Simulation summary

| formula | symmetry | case | method | density of states N(E) averaged over approximately E$_{F}$ ± 0.2 eV [states/eV per atom] |
|---|---|---|---|---|
| Ag$_{3}$Cu$_{2}$ (1 0 1) | No. 129 | 5.6 Å thick film | HSE06 | 0.227 |